Computed values

We ran PBEsol ΔSCF on HSE06 geometries on an O atom (bonded to 4 Al at 1.86 to 2.07 Å; 2.8 Å from the defect's centre; 3.8 Å into the amorphous Al2O3 from the interface at the N face (000-1) of GaN) at interstitial H (charge -1; 5.0 Å into the amorphous Al2O3 from the interface at the N face (000-1) of GaN) in a stack of Al2O3 on GaN(0001) (remark: atoms' shifts narrowly missed their lab check; one small model of the interface; the glass has partly ordered) and found that its O 1s core-level shift with respect to the mean binding energy in the interior of a-Al₂O₃ without the defect is -0.79 eV, its O 1s ΔBE (initial-state part, ref. mean BE inside a-Al₂O₃ without the defect) is -0.32 eV and its ΔBE(O 1s), final-state component, w.r.t. avg. BE inside defect-free a-Al₂O₃ is -0.47 eV. When an O atom (neighbours Zn at 1.96 Å (which has 4 O), In at 2.04 Å (6 O), In at 2.09 Å (6 O); 2.54 Å from the defect) at interstitial H (charge -1; as H on metal; nearest metals Ga at 1.7 Å, Zn at 1.8 Å, Ga at 2.5 Å, In at 2.9 Å and In at 3.2 Å) in amorphous InGaZnO₄ cooled from the melt at 3 K/ps is calculated with LAK ΔSCF on r2SCAN geometries (remark: not checked against measurements; a learned potential made the glass; usually not the lowest form at this charge; without the cell's charged background, about 0.2 eV higher per unit of positive charge), the core-electron binding energy shift ΔCEBE of O 1s from the O mean in the defect-free film is -1.16 eV. When an O atom (bonded to N, and to Al of the surface) of intact adsorbed N2O on amorphous Al2O3 with 7.2 F per nm² (coverage 0.90 per nm²) is calculated with PBEsol ΔSCF on r2SCAN+rVV10 geometries (remark: not checked against measurements; one small patch, and a learned potential made the glass; the surface is metastable, as it has a lower form), the O 1s XPS chemical shift referenced to the O atom bonded to N in the free N₂O molecule is 0.86 eV. We ran r2SCAN ΔSCF on oxygen on a lattice site paired with a lattice vacancy in cubic diamond (carbon) (charge +2, atom: O with 3 C at 1.55 to 1.56 Å, part of the defect) (remark: such values missed their lab check) and found that its O 1s XPS chemical shift vs. interstitial O (q = 0) is 3.87 eV, its initial-state O 1s binding-energy shift with respect to the O interstitial with charge 0 is 5.32 eV and its final-state relaxation contribution to the O 1s BE shift (reference: O interstitial at charge 0) is -1.45 eV. We ran LAK ΔSCF on r2SCAN geometries on an O atom (of a hydroxyl; neighbours Ga at 1.88 Å (which has 4 O), Ga at 2.12 Å (5 O), In at 2.39 Å (6 O); H at 0.999 Å; 1.0 Å from the defect) at interstitial H (charge +1; as a hydroxyl; nearest metals Ga at 2.3 Å, Ga at 2.3 Å, Ga at 2.5 Å, Ga at 2.9 Å and In at 3.2 Å) in a-In-Ga-O (cation ratio In:Ga = 1:1) (remark: a learned potential made the glass; without the cell's charged background, about 0.2 eV higher per unit of positive charge) and found that its core-electron binding energy shift ΔCEBE of O 1s from the O mean in the defect-free film is 1.51 eV. We ran PBEsol ΔSCF on HSE06 geometries on an O atom (bonded to 3 Hf at 1.99 to 2.23 Å; 6.1 Å into the amorphous HfO2 from the interface) in a stack of HfO₂/Si(001) interface (remark: atoms' shifts narrowly missed their lab check; one small model of the interface) and found that its O 1s chemical shift from the average binding energy in the bulk-like region of the amorphous HfO₂ is 0.21 eV, its initial-state contribution to the O 1s core-level shift relative to the mean line inside the amorphous HfO₂ is 0.19 eV and its O 1s final-state shift vs. the mean BE inside the a-HfO₂ layer is 0.02 eV. We ran LAK ΔSCF on r2SCAN geometries on an O atom (of a hydroxyl; neighbours Zn at 1.93 Å (which has 4 O), Zn at 2.02 Å (5 O), Zn at 2.38 Å (5 O); H at 0.971 Å; 0.97 Å from the defect) at interstitial H (charge -1; as a hydroxyl; nearest metals Zn at 2.4 Å, Zn at 2.4 Å, Ga at 2.5 Å, Zn at 2.6 Å and Ga at 2.8 Å) in amorphous In-Ga-Zn-O (In:Ga:Zn = 4:2:3) (remark: a learned potential made the glass; it may ionize in a larger cell; metals trap two of the electrons, and in HSE06 such forms are almost never as stable as charge +1; without the cell's charged background, about 0.2 eV higher per unit of positive charge) and found that its core-electron binding energy shift ΔCEBE of O 1s from the O mean in the defect-free film is 1.12 eV. When an O atom (bonded to 2 Si at 1.63 to 1.64 Å with an angle of 120°; 1.3 Å into the amorphous SiO2 from the interface) in a stack of amorphous Y2O3 on amorphous SiO2 is calculated with HSE06 ΔSCF (remark: atoms' shifts narrowly missed their lab check; one small model of the interface; includes this model's interface dipole), the O 1s chemical shift from the average binding energy in the bulk-like region of the amorphous Y₂O₃ is 3.27 eV. When zirconium-site arsenic in m-zirconia (charge +1, atom: O with 1 As at 1.87 Å and 2 Zr at 2.11 Å, 1.9 Å from the defect) is calculated with HSE06 ΔSCF on r2SCAN geometries (remark: such values missed their lab check), the O 1s binding energy shift with respect to the corresponding site in the pristine bulk is 0.88 eV and the O 1s XPS chemical shift vs. the mean of all oxygen sites in the defect-free crystal is 0.63 eV. When an O atom (neighbours Ga at 1.91 Å (which has 5 O), In at 2.08 Å (4 O), In at 2.25 Å (6 O), In at 2.43 Å (5 O); 3.39 Å from the defect) at an O vacancy holding one H (charge +1; as H on metal; the missing O was bonded to 3 In and 1 Zn; nearest metals In at 1.9 Å, In at 2.2 Å, In at 2.3 Å, Ga at 3.5 Å and Zn at 3.5 Å) in amorphous In-Ga-Zn oxide (In:Ga:Zn = 2:1:1) is calculated with HSE06 ΔSCF on r2SCAN geometries (remark: not checked against measurements; a learned potential made the glass; includes a lasting rearrangement of the glass; without the cell's charged background, about 0.2 eV higher per unit of positive charge), the core-electron binding energy shift ΔCEBE of O 1s from the O mean in the defect-free film is 0.80 eV. We ran r2SCAN ΔSCF on HSE06 geometries on an O atom (bonded to 1 Si at 1.62 Å and 1 Hf at 1.97 Å with an angle of 132°; 2.4 Å from the defect's centre; 1.5 Å into the amorphous SiO2 from the interface) at interstitial H (charge -1; 2.3 Å into the amorphous SiO2 from the interface) in a stack of amorphous SiO₂ capped with amorphous HfO₂ (remark: atoms' shifts narrowly missed their lab check; one small model of the interface) and found that its O 1s core-level shift relative to the same atom in the defect-free structure is -2.31 eV. When oxygen-site fluorine paired with silicon-site germanium in low quartz (silica) (charge +1, atom: O with 1 Si at 1.65 Å and 1 Ge at 1.70 Å, 1.7 Å from the defect) is calculated with r2SCAN ΔSCF (remark: such values missed their lab check), the EB(O 1s) − EB(O 1s, perfect crystal) is 1.40 eV, the initial-state term of ΔEB(O 1s) (defective minus perfect crystal) is 1.91 eV and the ΔEB(O 1s) due to final-state effects (vs. the pristine host) is -0.51 eV. We ran LAK ΔSCF on r2SCAN geometries on an O atom (neighbours Ga at 1.85 Å (which has 4 O), Ga at 1.86 Å (5 O), Zn at 1.91 Å (4 O)) in amorphous In-Ga-Zn-O (In:Ga:Zn = 2:1:3) (defect-free quenched configuration #1) (remark: not checked against measurements; a learned potential made the glass) and found that its core-electron binding energy shift ΔCEBE of O 1s from the O mean in the defect-free film is 0.54 eV. When an O atom (bonded to H and C, and to Hf of the surface; donating an H bond to O) of intact adsorbed MeOH on bare monoclinic HfO2(-111) (coverage 0.76 per nm²) is calculated with HSE06 ΔSCF on r2SCAN+rVV10 geometries (remark: not checked against measurements), the O 1s XPS chemical shift referenced to gaseous methanol (O bonded to H and C) is -1.22 eV. We ran LAK ΔSCF on r2SCAN geometries on an O atom (neighbours Ga at 1.94 Å (which has 4 O), In at 2.07 Å (4 O), In at 2.19 Å (6 O), In at 2.30 Å (6 O)) in amorphous In-Ga-Zn-O (In:Ga:Zn = 3:1:1) (defect-free quenched configuration #2) (remark: not checked against measurements; a learned potential made the glass) and found that its core-electron binding energy shift ΔCEBE of O 1s from the O mean in the defect-free film is 0.95 eV. We ran r2SCAN ΔSCF on r2SCAN+rVV10 geometries on an O atom (in C6H15O3Si; bonded to C and Si, and to W of the surface; one of 2 alike) of reacted Si(OEt)4 (split into C6H15O3Si (on W) and C2H5O (on W)) on bare W(110) surface (surface concentration Γ = 0.88 nm⁻²) (remark: not checked against measurements; other products may be lower) and found that its core-level O 1s binding-energy shift (relative to O bonded to C and Si in gaseous Si(OEt)4, after adding the adsorbate-free surface's work function) is -0.43 eV, its initial-state part of the O 1s shift (relative to O bonded to C and Si in gaseous Si(OEt)4, after adding the adsorbate-free surface's work function) is 2.27 eV and its final-state (screening) part of the O 1s shift (relative to O bonded to C and Si in gaseous Si(OEt)4, after adding the adsorbate-free surface's work function) is -2.70 eV. We ran r2SCAN ΔSCF on HSE06 geometries on an O atom (bonded to 2 Zr at 2.04 to 2.17 Å and 1 Hf at 2.15 Å; 2.4 Å from the defect's centre; 1.9 Å into the orthorhombic Hf0.5Zr0.5O2 from the interface) at interstitial H (charge -1; 0.4 Å into the amorphous SiO2 from the interface) in a stack of o-Hf₀.₅Zr₀.₅O₂(100)/a-SiO₂ heterostructure (remark: atoms' shifts narrowly missed their lab check; one small model of the interface; the alloy is an ordered stand-in) and found that its core-level O 1s binding-energy shift (relative to the mean line inside the orthorhombic Hf0.5Zr0.5O2 without the defect) is -0.35 eV. We ran r2SCAN ΔSCF on HSE06 geometries on an O atom (bonded to 2 Hf at 2.04 to 2.17 Å and 1 In at 2.32 Å; 0.3 Å into the amorphous In2O3 from the interface) in a stack of amorphous In₂O₃ capped with amorphous HfO₂ (remark: atoms' shifts narrowly missed their lab check; one small model of the interface) and found that its O 1s chemical shift from the average binding energy in the bulk-like region of the amorphous In₂O₃ is -0.22 eV. We ran r2SCAN ΔSCF on an O atom (neighbours Ga at 1.83 Å (which has 4 O), In at 2.10 Å (5 O), In at 2.13 Å (5 O); 3.0 Å from the defect) at an O vacancy holding one H (charge +1; as H on metal; the missing O was bonded to 3 In and 1 Ga; nearest metals Ga at 1.7 Å, In at 2.2 Å, In at 2.5 Å, Ga at 3.3 Å and In at 3.4 Å) in amorphous In-Ga oxide (In:Ga = 3:1) (remark: not checked against measurements; a learned potential made the glass; without the cell's charged background, about 0.2 eV higher per unit of positive charge) and found that its core-electron binding energy shift ΔCEBE of O 1s from the O mean in the defect-free film is 0.02 eV. When an O atom (bonded to 1 Si at 1.72 Å and 2 Al at 1.83 to 1.85 Å; 4.2 Å from the defect's centre; 1.3 Å into the amorphous Al2O3 from the interface) at an O vacancy with added F (charge -1; 1.1 Å into the amorphous Al2O3 from the interface) in a stack of amorphous SiO₂ capped with amorphous Al₂O₃ is calculated with r2SCAN ΔSCF on HSE06 geometries (remark: atoms' shifts narrowly missed their lab check; one small model of the interface; atoms move off their sites), the O 1s core-level shift with respect to the mean binding energy in the interior of a-Al₂O₃ without the defect is -0.49 eV. When the mean line of the regular O atoms inside the amorphous SiO2 on the channel's lower face in a stack of Al-doped HfO₂/SiO₂ gate stack on Si(001) is calculated with r2SCAN ΔSCF on HSE06 geometries (remark: one small model of the interface; includes this model's interface dipole), the O 1s photoelectron peak shift in binding energy, zeroed at the mean line within the amorphous SiO₂ film on the channel's upper side is 0.14 eV. We ran HSE06 ΔSCF on r2SCAN geometries on an O atom (neighbours Zn at 1.96 Å (which has 4 O), Zn at 1.97 Å (4 O), Zn at 2.01 Å (4 O), In at 2.22 Å (6 O)) in amorphous In-Ga-Zn-O (In:Ga:Zn = 1:1:4) (defect-free quenched configuration #1) (remark: not checked against measurements; a learned potential made the glass) and found that its core-electron binding energy shift ΔCEBE of O 1s from the O mean in the defect-free film is -0.31 eV. We ran PBEsol ΔSCF on r2SCAN+rVV10 geometries on an O atom (bonded to Ru) of intact adsorbed RuO4 on bare Rh(111) (coverage 1.01 per nm²) (remark: not checked against measurements; partly dissociated, with a bond stretched by over 18%; at best metastable, as a reacted form is lower) and found that its O 1s binding energy plus the adsorbate-free surface's work function minus the 1s binding energy of O bonded to Ru in gaseous RuO₄ is -4.43 eV. We ran HSE06 ΔSCF on r2SCAN geometries on a vacancy of Zr in ZrSiO4 in I41/amd (charge -4, atom: O with 1 Si at 1.59 Å and 1 Zr at 2.06 Å, 2.2 Å from the defect) (remark: such values missed their lab check) and found that its EB(O 1s) − EB(O 1s, perfect crystal) is -2.28 eV. We ran LAK ΔSCF on r2SCAN geometries on an added O atom (bonded to 6 W at 1.96 to 2.52 Å; 3.0 Å into the electrode from the electrode's outer plane that the polarization points towards) at interstitial O (3.0 Å into the electrode from the electrode's outer plane that the polarization points towards) in a stack of slab of orthorhombic Hf₀.₅Zr₀.₅O₂ between the (001) faces of two tungsten electrodes, with a further 6.0 O atoms per square nanometre (remark: atoms' shifts narrowly missed their lab check; one small model of the interface; the stack has a lower, rebuilt form; the shift's zero is unsure by a few tenths of an eV; includes this model's interface dipole) and found that its core-level O 1s binding-energy shift (relative to the mean line 3 to 5.5 Å from the metal in the orthorhombic Hf0.5Zr0.5O2 without the defect) is 1.55 eV. We ran r2SCAN ΔSCF on r2SCAN+rVV10 geometries on an O atom (bonded to 2 Al and Ni of the surface) of reacted CO2 (split into O (on Al and Ni) and CO (on Ni)) on NiAl(110) (clean surface) (surface concentration Γ = 1.08 nm⁻²) (remark: not checked against measurements; other products may be lower) and found that its O 1s binding energy plus the adsorbate-free surface's work function minus the 1s binding energy of O bonded to C in gaseous CO₂ is -6.87 eV, its initial-state contribution to the oxygen 1s chemical shift from oxygen bonded to carbon in CO₂ vapour, corrected by adding the adsorbate-free substrate's work function is -1.95 eV and its core-hole screening part of the O 1s CLS relative to O bonded to C in an isolated CO₂ molecule, with the pre-adsorption surface work function added to the binding energy is -4.92 eV. We ran HSE06 ΔSCF on r2SCAN geometries on an O atom (neighbours Ga at 1.83 Å (which has 4 O), Ga at 1.89 Å (4 O), Ga at 1.97 Å (5 O); 2.29 Å from the defect) at an O vacancy holding one H (charge +1; as H on metal; the missing O was bonded to 4 Ga; nearest metals Ga at 1.8 Å, Ga at 2.0 Å, Ga at 2.2 Å, Ga at 2.2 Å and Ga at 3.3 Å) in a-In-Ga-O (cation ratio In:Ga = 1:2) (remark: not checked against measurements; a learned potential made the glass; without the cell's charged background, about 0.2 eV higher per unit of positive charge) and found that its core-electron binding energy shift ΔCEBE of O 1s from the O mean in the defect-free film is 0.56 eV. When Sb on Y's site in cubic Y2O3 in Ia-3 (charge -2, on the Y site with 6 O at 2.25 to 2.33 Å, atom: O with 1 Sb at 2.11 Å and 3 Y at 2.20 to 2.32 Å, 2.1 Å from the defect) is calculated with r2SCAN ΔSCF (remark: such values missed their lab check), the EB(O 1s) − EB(O 1s, perfect crystal) is -0.31 eV, the initial-state term of ΔEB(O 1s) (defective minus perfect crystal) is -0.07 eV and the ΔEB(O 1s) due to final-state effects (vs. the pristine host) is -0.24 eV. We ran PBEsol ΔSCF on HSE06 geometries on an O atom (bonded to 2 Si at 1.63 to 1.65 Å with an angle of 131°; 3.0 Å from the defect's centre; 0.9 Å into the amorphous SiO2 from the interface at the Si face (0001) of 4H-SiC) at a regular C-C bond with added H (charge -1; 0.5 Å into the 4H-SiC from the interface at the Si face (0001) of 4H-SiC) in a stack of SiO2 on the polar faces of 4H-SiC (model 4) (remark: atoms' shifts narrowly missed their lab check; one small model of the interface; the named bond stays whole, and another breaks) and found that its O 1s core-level shift with respect to the mean binding energy in the interior of a-SiO₂ without the defect is -1.27 eV, its O 1s ΔBE (initial-state part, ref. mean BE inside a-SiO₂ without the defect) is -0.64 eV and its ΔBE(O 1s), final-state component, w.r.t. avg. BE inside defect-free a-SiO₂ is -0.63 eV. We ran HSE06 ΔSCF on an O atom (bonded to 3 Al at 1.78 to 1.83 Å; 2.5 Å from the defect's centre; 2.5 Å into the amorphous Al2O3 from the interface) at an O vacancy (charge 0; 3.3 Å into the amorphous Al2O3 from the interface) in a stack of Al₂O₃ on In₀.₅Ga₀.₅As(001) (cation-term.) (remark: atoms' shifts narrowly missed their lab check; one small model of the interface; the alloy is an ordered stand-in) and found that its O 1s core-level shift with respect to the mean binding energy in the interior of a-Al₂O₃ without the defect is 0.23 eV. When an O atom (in CH3O2S; bonded to S, and to Ti of the surface; one of 2 alike) of reacted MeSO3H (split into CH3O2S (on Ti) and OH (on Ti)) on bare TiN(100) (coverage 0.86 per nm²) is calculated with PBEsol ΔSCF on r2SCAN+rVV10 geometries (remark: not checked against measurements; other products may be lower), the core-level O 1s binding-energy shift (relative to O bonded to S in gaseous MeSO3H, after adding the adsorbate-free surface's work function) is -3.43 eV. We ran r2SCAN ΔSCF on an O atom (neighbours Zn at 2.01 Å (which has 5 O), In at 2.17 Å (5 O), In at 2.23 Å (6 O), In at 2.31 Å (6 O); 3.99 Å from the defect) at interstitial H (charge -1; as H on metal; nearest metals In at 2.0 Å, In at 2.0 Å, In at 2.7 Å, In at 3.1 Å and In at 3.2 Å) in amorphous In-Zn oxide (In:Zn = 5:1) (remark: not checked against measurements; a learned potential made the glass; usually not the lowest form at this charge; includes a lasting rearrangement of the glass; without the cell's charged background, about 0.2 eV higher per unit of positive charge) and found that its core-electron binding energy shift ΔCEBE of O 1s from the O mean in the defect-free film is -0.48 eV.